First-principles data

Compound & Symmetry & Theory & E$_f$ [eV/atom] \\
\hline
monoclinic NiI$_3$ & C2/m & r2SCAN+U+rVV10 & -0.10 \\